DFT results

zinc-blende BeSe in F-43m, temperature: 300, mass of: Be, mass: 24.3
functional: Boltzmann equation in r2SCAN+rVV10, with Be's mass set to 24.3
mean lattice thermal conductivity at 300 K by the Boltzmann equation in r2SCAN, with one element's mass changed: 67.40 W/(m K)
lattice thermal conductivity in its best direction at 300 K by the Boltzmann equation in r2SCAN, with one element's mass changed: 67.40 W/(m K)
lattice thermal conductivity in its worst direction at 300 K by the Boltzmann equation in r2SCAN, with one element's mass changed: 67.40 W/(m K)
ratio of the best direction's lattice thermal conductivity to the worst's at 300 K by the Boltzmann equation in r2SCAN, with one element's mass changed: 1.00
mean lattice thermal conductivity with one isotope of each element at 300 K by the Boltzmann equation in r2SCAN, with one element's mass changed: 79.26 W/(m K)
mean width of the phonons, as a share of their frequency, at 300 K by the Boltzmann equation in r2SCAN, with one element's mass changed: 0.35 %

Ni6MnO8 in Fm-3m, no. 225, temperature: 300
functional: Boltzmann equation in PET-OMat, on a structure that the potential relaxed and DFT didn't
mean lattice thermal conductivity at 300 K by the Boltzmann equation in a learned potential: 13.18 W/(m K)
lattice thermal conductivity in its best direction at 300 K by the Boltzmann equation in a learned potential: 13.18 W/(m K)
lattice thermal conductivity in its worst direction at 300 K by the Boltzmann equation in a learned potential: 13.18 W/(m K)
ratio of the best direction's lattice thermal conductivity to the worst's at 300 K by the Boltzmann equation in a learned potential: 1.00
mean lattice thermal conductivity with one isotope of each element at 300 K by the Boltzmann equation in a learned potential: 13.37 W/(m K)
mean width of the phonons, as a share of their frequency, at 300 K by the Boltzmann equation in a learned potential: 2.15 %

P2O5 in C2/c
functional: DFT (PBEsol)
shear modulus: 96 GPa
Young's modulus: 240 GPa
experiment: P2O5 (amorphous): shear modulus 12.1 GPa, Young's modulus 31.3 GPa (293 K)

PbAl6P6Te2S24 in P1, no. 1
functional: HSE06 with spin-orbit coupling
spin splitting at the conduction edge in HSE06: 360 meV
linear coefficient of the conduction edge's spin splitting in HSE06: 1.35 eV Å
share of Rashba's pattern in the conduction edge's spins in HSE06: 1 %
share of the conduction edge's spins on one axis in HSE06: 59 %
overall share of the conduction edge's spins on one axis in HSE06: 59 %
valley splitting of the valence edge in HSE06: 0.000 meV